Simulation summary

At the r2SCAN+rVV10 level, CaSn2As2 [R-3m] shows a magnetic moment of 0.00 μB per atom.
At the r2SCAN+rVV10 level, cubic TlOH [P2₁3, No. 198] shows a magnetic moment of 0.00 μB per atom.
At the vdW-DF3-opt2 level, K3As [P63/mmc] shows a magnetic moment of 0.00 μB per atom.
According to r2SCAN+rVV10, rhombohedral Al₈C₃N₄ [R3̄m, No. 166] has a magnetic moment of 0.00 μB per atom.